Ti2HfSnS8 in P-1 was studied in rev-vdW-DF2, where its average volume per atom equals 20.8 Å^3/atom.